Simulation summary

When a neutral Ti vacancy (site 1 of 3) in Ti3VO8 [Pm] (24-atom cell) is calculated with PBE (remark: doubtful), the largest spin moment on one atom is 0.628 μB.
We ran r²SCAN on the neutral titanium vacancy (next to 6 N) in rhombohedral Zr2Ti2CN3 [R3m, No. 160] (32-atom cell) and found that its density of states within about 0.4 eV of the Fermi level is 0.268 states/eV per atom.
When CrB-type ZrNi(001) (6.1 Å film) is calculated with PW91, the surface energy is 2.13 J/m².
We ran WC on mercury at the indium position in trigonal In3AlGa2P6 (indium aluminum gallium phosphide) [P31m, No. 157] (1 in 9) and found that its calculated widest gap near the Fermi level is 0.901 eV and its calculated gap between filled and empty levels is 0.000 eV.
When orthorhombic ordered AgCoAl0.5Ga0.5O3 [Pmm2, No. 25] is calculated with HSE06 (remark: not the ground state), the net moment is 0.50 μB per atom.
We ran PBE0@PBE on the (110) surface of SiO2 [C2221] (4.3 Å film) and found that its electron affinity is 1.87 eV. In the lab, SiO2 (amorphous) shows an electron affinity of 0.9 eV (298 K).
When a neutral Be vacancy in Be4CuCd [F-43m] (24-atom cell, from the pure elements) is calculated with PET-MAD-S 1.6 (machine-learned potential), the defect formation energy is 0.67 eV.
When rhombohedral AuInSeTe [R3m, No. 160] is calculated with PBEsol+D3(BJ) (remark: doubtful), the density of states within about 0.2 eV of the Fermi level is 0.234 states/eV per atom and the mean Fermi velocity is 4.303 10⁵ m/s.
We ran PBE on hexagonal ordered Sn0.5Ge0.5 [P63mc, No. 186] (remark: doubtful) and found that its elastic constant C44 is 24.10 GPa, its Poisson's ratio (Hill average) is 0.242, its longitudinal speed of sound in a polycrystal is 3.971 km/s, its transverse speed of sound in a polycrystal is 2.318 km/s and its elastic Debye temperature is 246.4 K.
We ran PBE on a (110) slab of cobalt monosilicide (about 10 Å thick) and found that its density of states within about 0.2 eV of the Fermi level is 0.641 states/eV per atom, its spin polarisation near the Fermi level is 0.02 % and its largest spin moment on one atom is 0.602 μB.
When a 2D slab of HfZrTiSnS8 is calculated with PBEsol, the mean electron mass is 0.39 electron masses.
We ran LDA on orthorhombic Ta2NbCN2(010) [Amm2, No. 38] (13.7 Å film) and found that its mean distance to the nearest neighbour is 2.053 Å, its distance between the film's outermost nuclei is 12.68 Å and its shortest distance between two atoms is 1.971 Å.